According to r²SCAN, a complex of an aluminum dopant on a gallium site and a lithium dopant on a zinc site in monoclinic GaInO$_4$Zn (space group P2/m) (Ga and Zn ordered in rows, charge -1, atom: O with 1 Ga at 1.85 Å, 1 Zn at 1.95 Å, 1 Al at 1.98 Å and 1 Li at 1.99 Å, 2.0 Å from the defect) has a QTAIM atomic charge of O in the ground state of -1.41 e and a defect-induced change in the Bader charge on oxygen of -0.11 e.
At the B3LYP-D4/C-PCM level, the first transition state in the aqueous cleavage of the Si-N bond of SiF3-N(SiH3)2 (a cluster model of silicon nitride) by H3PO4 with H3O⁺ (3 further explicit waters, etchant at 1 mol/L, its parts already together, associative path; at this point: Si-O forms) shows a r(Si–N_leaving) of 1.691 Å, an absolute value of the imaginary frequency of 96 cm⁻¹, a r(Si–O, forming) of 2.285 Å and a bond angle between the attacking and departing groups of 84 degrees.
At the r2SCAN with semicore states level, an O atom (bonded to 3 Ga at 1.83 to 2.02 Å) in amorphous Ga$_2$O$_3$ (defect-free, quenched sample 1) (remark: such values missed their lab check; a learned potential made the glass) shows a ¹⁷O quadrupolar coupling constant C_Q of 4.97 MHz.
According to RPBE on r2SCAN geometries, phosphorus on the molybdenum sublattice at the γ$_{us}$ configuration for (112) slip by 1/2[11$\bar{1}$] in cubic Mo (space group Im$\bar{3}$m) (remark: not checked against measurements) has an E$_{seg}$ at the site nearest the fault plane, negative for binding of -1.217 eV.
According to LDA, polar orthorhombic (Pca21) HfO2 with Gd on 3.12% of the cation sites and Ta on 3.12% of the cation sites (stress-free, one quasi-random Hf30GdTaO64 cell) (remark: not checked against measurements) has an a-axis lattice parameter of 5.189 Å, a cell parameter b of 4.986 Å and a lattice parameter c of 5.006 Å.
At the HSE06-D3//r2SCAN+rVV10 level, MeOH adsorbed on bare hexagonal La2O3(0001) (coverage 0.83 per nm², reacted: split into CH3O (on La) and H (on La and O), 1 O-H bond opened) (remark: other products may be lower) shows an energy of reactive adsorption from the gas phase, negative for exothermic adsorption of -0.95 eV.
At the r²SCAN level, Al (space group Fm-3m) (in tension along [211], other stresses relaxed) (remark: past the first instability in r2SCAN) shows a lowest vibrational frequency of a small supercell strained 15% in tension (rigid translations removed, imaginary shown as negative) of -0.87 THz.
At the r2SCAN on r2SCAN+rVV10 geometries level, the reaction Si-O + HF → Si-F + H-O of one molecule with one Si-O bond in porous organosilica glass (SiCOH) with Me/Si = 2/3 (simulation cell: Si$_{27}$C$_{18}$O$_{45}$H$_{54}$) (at one 1.62 Å bond picked for a low transition state, with the attacked Si bonded to 3 O and 1 C, and the leaving O to 2 Si at an angle of 136° to the bond) (remark: barely checked against measurements; the glass is a bond-switching model; probably about 0.2 eV too low, to judge by coupled cluster on molecules; the highest of 2 saddles) shows an E(TS) − E(free molecule) − E(empty glass) of 0.74 eV and a barrier height from the molecule's lowest-energy configuration adjacent to the bond of 1.12 eV.
At the DD-r2SCAN level, a fluorine interstitial in baddeleyite (O$_2$Zr) (net spin 1 μB at charge 0 and 0 μB at charge -1, in a metastable form at charge -1) shows a ΔQ in the one-dimensional configuration coordinate diagram (0/-1) of 3.43 amu^½ Å and a largest atomic displacement between the 0 and -1 charge states of 0.33 Å.
According to PBEsol ΔSCF on r2SCAN+rVV10 geometries, a surface Si atom (bonded to 4 Ni and Si, and to S of the adsorbate; level with the adsorbate-free surface's top heavy atom) beside reacted EtSH (split into C2H5S (on Si) and H (on Si)) on bare NiSi(010), in the setting Pnma, whose b is the shortest axis (coverage 0.89 per nm²) (remark: its lab check passed, but had no case like this; the thin slab distorts; the surface is metastable, as it has a lower form; other products may be lower) has a Si 2p3/2 core-level binding energy relative to E$_F$ (calibrated against one experimental peak) of 99.75 eV and a Si 2p3/2 binding energy shift relative to the substrate peak of -0.01 eV.
At the HSE06 on r2SCAN+rVV10 geometries level, polar orthorhombic (Pca21) HfO2 with La on 6.25% of the cation sites and compensating vacancies on 1.56% of the O sites, with the dopants filling adjacent cation planes in turn, normal to the polar phase's c axis (stress-free, Hf30La2O63 cell, uniform polarization reversal with oxygen crossing the cation planes, through Pbcm) (remark: not checked against measurements) shows an energy barrier for polarization reversal of 167.5 meV per formula unit.
According to r2SCAN on r2SCAN+rVV10 geometries, Y in place of Hf paired with a vacancy of O at the 180° domain wall on (100) in polar orthorhombic (Pca21) HfO2 (with the tetragonal pattern kept and the polar layers in register, charge +1, defect at (0.5, 0, 0.5) and (0.25, -0.25, 0.25) of the non-polar parent's cell, 3-fold O site, one defect per 51 Å² of wall) (remark: not checked against measurements; uncorrected for its images' field, which can attract the wall) has a magnitude of the defect energy difference between the two domains of 0.249 eV.
According to r²SCAN, Zn migration by the vacancy mechanism in Al3Sc (space group Pm-3m) (on Al's site, paired with a vacancy of Al, rich limits set by the pure elements or spontaneous vacancies, ignoring other compounds) (remark: this method missed its lab check; diffusion in real samples may be far faster) has an Al-rich activation energy for diffusion via equilibrium vacancies of 2.62 eV and a Sc-rich activation energy for diffusion via equilibrium vacancies of 1.96 eV.
At the r²SCAN level, interstitial Fe in beta-Si3N4 (space group P63/m) (net spin 2 μB at charge 0 and 3 μB at charge -1, in a metastable form at charge -1) (remark: the carrier changes its orbital on the way; from an extrapolated curve; such barriers missed their lab check, and real ones can be far lower) shows an E$_b$,n (classical, CC diagram, q = 0 before capture) of 0.20 eV, a Marcus barrier for electron capture in charge state 0 of 0.24 eV and an activation barrier for capture of a hole at charge -1, Marcus model of 1.58 eV.
At the transition-state theory on rev-vdW-DF2//r2SCAN+rVV10 level, the reaction O-[C3H9Si]* + HfCl4 → O-HfCl3* + [C3H9Si]Cl at a full inhibitor layer of (dimethylamino)trimethylsilane (bound by SiMe3(NMe2) + H* → SiC3H9* + C2H7N; 2.7 per nm²), less one molecule per cell, on a-Al$_2$O$_3$ with a surface OH coverage of 7.2 per nm² (1.11 nm² cell, gas at 10 Pa) (remark: not checked against measurements; one patch of a glass that a learned potential made; the slab has a lower form; with estimated vibrations) shows a log10 of net reaction events per site per second at 150 °C, disregarding competing reactions of -7.6, a log10 of net reaction events per site per second at 250 °C, disregarding competing reactions of -3.7 and a log10 of net reaction events per site per second at 350 °C, disregarding competing reactions of -2.5.
According to scalar-relativistic CCSD(T), a neutral C atom interacting with a neutral Co atom in vacuum (lowest electronic state found, head-on collision, by centre-of-mass energy) (remark: not checked against measurements) has a classical turning point at 1 eV of 1.190 Å, a classical turning point at 3 eV of 1.139 Å, a classical turning point at 10 eV of 1.026 Å, a classical turning point at 30 eV of 0.873 Å, a classical turning point at 100 eV of 0.687 Å and a classical turning point at 300 eV of 0.521 Å.
According to HSE06, a fluorine dopant on an oxygen site in monoclinic ordered Hf$_{0.5}$Zr$_{0.5}$O$_2$ (space group P2$_1$) (an ordered alloy, on the 2a site with 2 Zr + 1 Hf + 1 O neighbours at a mean 2.21 Å) (remark: a charge may not be stable; the host's gap may be too narrow; this method missed its lab check) has a (0/+1) defect level above the top of the valence band of 5.26 eV and a (0/+1) defect level below the bottom of the conduction band of 0.48 eV.
According to r2SCAN+rVV10, bismuth-doped HfO$_2$ in the polar Pca2_1 phase, Bi on 12.5% of cation sites with compensating V_O on 3.12% of O sites (stress-free, one quasi-random Hf28Bi4O62 cell) has an average low-frequency dielectric constant at constant strain of 24.0, a static k value along the long a-axis at fixed strain of 21.4, an ε$_{22}$^S (static) of 24.7 and a polar-axis (c) static dielectric constant, strain-clamped of 25.8.
According to rev-vdW-DF2, the reaction Ti(N(CH3)2)3(Cp)* + H* → Ti(N(CH3)2)2(Cp)* + HN(CH3)2* on Si-terminated C54-TiSi2(111) (remark: this method missed its lab check; the saddle is only one stage's, and another may be higher; DFT didn't follow the whole path) has a ΔE‡ from the separately adsorbed reactants of 0.86 eV.
According to harmonic transition-state theory on r2SCAN+rVV10//rev-vdW-DF2, NH$_3$* + O* → NH$_2$* + OH* on TiN(100) (N/Ti termination) (remark: the same calculation in rev-vdW-DF2 missed its lab check on barriers; a lower minimum lies just before the saddle; no saddle was found on the path) has a base-10 logarithm of the per-site forward rate constant in s⁻¹ at 200 °C and unit coverages of 12.7, a base-10 logarithm of the per-site forward rate constant in s⁻¹ at 300 °C and unit coverages of 12.9 and a base-10 logarithm of the per-site forward rate constant in s⁻¹ at 400 °C and unit coverages of 13.0.
At the HSE06 level, Cl substitutional at the Se site of freestanding single-layer 1T-SnSe$_2$ (remark: depends on the cell's size; a lower bound, as the guest's own compounds aren't counted; not checked against measurements) shows a defect formation energy in the neutral charge state, Sn-rich limit, Cl$_2$ gas as the Cl reservoir of -1.11 eV and a defect formation energy in the neutral charge state, Se-rich limit, Cl$_2$ gas as the Cl reservoir of -0.50 eV.
At the HISS level, P on Si's site in α-quartz SiO2 (space group P3221) (net spin 0 μB at charge +1 and 1 μB at charge 0) (remark: one charge is never the lowest (negative U); such values missed their lab check) shows a vertical defect-to-conduction-band transition energy, initial charge 0 of 5.71 eV and a vertical emission energy for radiative capture of a hole by the defect in charge state 0 of 3.26 eV.
According to r2SCAN+rVV10, the reaction GeH4(g) + Cl* → H* + GeH3Cl(g) (exchange with a surface group; the two bonds swap partners) at a surface Si atom on Cl-passivated Si(001)-(2×1) with one P atom immediately below the reaction site (2.36 nm² cell) (remark: not checked against measurements; a lower path may exist) has an activation barrier from the adsorbed state of 1.55 eV, an energy of the transition state above the separated reactants of 1.41 eV and a barrier for the back reaction of the adsorbed products of 1.03 eV.
According to r²SCAN, hydrogen interstitial defect in a-In-Zn-O, In/Zn = 2/1 (remark: a learned potential made the glass; the activation energy is too high, to judge by measurements) has a σ(E$_m$) for long-range migration from the deepest site, over samples, q = +1 of 0.16 eV.